Simulation summary

| compound | symmetry | functional | result |
|---|---|---|---|
| Al<sub>4</sub>Ba<sub>4</sub>Sn<sub>19</sub> | I-43m | r2SCAN+rVV10 | density 5.65 g/cm³; cohesive energy 3.60 eV/atom; states at Fermi level 0.459 per eV per atom |
| IrLiSnTi | F-43m | r2SCAN meta-GGA | density 9.83 g/cm³; energy above competing phases -84 meV/atom; cohesive energy 4.92 eV/atom |
| Co<sub>2</sub>LiMn | Fm-3m | r2SCAN meta-GGA | volume 11.2 Å³ per atom |
| H<sub>9</sub>Ir<sub>2</sub>P<sub>3</sub> | R32 | r2SCAN meta-GGA | density 5.12 g/cm³; energy above competing phases 123 meV/atom; cohesive energy 3.39 eV/atom |
| Al<sub>2</sub>CLaOs<sub>2</sub> | P4/mmm | r2SCAN meta-GGA | volume 16.4 Å³ per atom |
| Sr2Ag2ZrS5 | C2/m | r2SCAN meta-GGA | net moment 0.00 μB per atom |
| Rb2KAlP2 | Ibam | diffusion Monte Carlo on cohesion (with LDA's fixed nodes, against r2SCAN+rVV10) | correction by diffusion Monte Carlo to the cohesive energy -0.12 eV per atom |
| Al<sub>3</sub>NiRh<sub>2</sub> | P4/mmm | r2SCAN meta-GGA | density 7.50 g/cm³; energy above competing phases 17 meV/atom; cohesive energy 5.37 eV/atom; states at Fermi level 0.43 per eV per atom |